Simulation summary

## TaMoC [C2/m], face: (1 0 0)
r²SCAN results
(100) surface energy (lowest-energy termination): 2.82 J m⁻²
(100) work function for the energetically most favorable termination: 4.68 eV

## Zr4Co2Cd2In3 [P2/m], face: (1 0 0)
r²SCAN results
(100) surface energy (lowest-energy termination): 0.92 J m⁻²
(100) work function for the energetically most favorable termination: 4.00 eV

## Mn3Co4Ga [I4/mmm], face: (1 0 0)
r²SCAN results
(100) surface energy (lowest-energy termination): 1.41 J m⁻²
(100) work function for the energetically most favorable termination: 4.52 eV

## Lu2Ni2GaGe3 [Immm], face: (1 0 0)
r²SCAN results
(100) surface energy (lowest-energy termination): 1.17 J m⁻²
(100) work function for the energetically most favorable termination: 3.95 eV

## Zr3CBi [Cmcm], face: (1 0 0)
r²SCAN results
(100) surface energy (lowest-energy termination): 1.33 J m⁻²
(100) work function for the energetically most favorable termination: 4.07 eV

## Mn3Al9Ge [P63/mmc], face: (1 0 0)
r²SCAN results
(100) surface energy (lowest-energy termination): 1.02 J m⁻²
(100) work function for the energetically most favorable termination: 4.61 eV

## A15 Nb3Al [Pm-3n], face: (1 0 0)
r²SCAN results
(100) surface energy (lowest-energy termination): 2.10 J m⁻²

## La5B2N6 [C2/m], face: (1 0 0)
r²SCAN results
(100) surface energy (lowest-energy termination): 0.92 J m⁻²
(100) work function for the energetically most favorable termination: 2.14 eV

## Zr4MoZn3 [Im-3m], face: (1 0 0)
r²SCAN results
(100) surface energy (lowest-energy termination): 1.77 J m⁻²

## BaSrTa2O6 [Fm-3m], face: (1 0 0)
r²SCAN results
(100) surface energy (lowest-energy termination): 0.36 J m⁻²
(100) work function for the energetically most favorable termination: 1.63 eV

## NaNi2Al9 [P6/mmm], face: (1 0 0)
r²SCAN results
(100) surface energy (lowest-energy termination): 0.63 J m⁻²
(100) work function for the energetically most favorable termination: 2.62 eV

## Mn3N [P6322], face: (1 0 0)
optB86b-vdW results
(100) surface energy (lowest-energy termination): 2.23 J m⁻²

## WMoC2 [Pmm2], face: (1 0 0)
r²SCAN results
(100) surface energy (lowest-energy termination): 3.60 J m⁻²
(100) work function for the energetically most favorable termination: 4.90 eV

## Fe3GaGe2 [P6/mmm], face: (1 0 0)
r²SCAN results
(100) surface energy (lowest-energy termination): 1.21 J m⁻²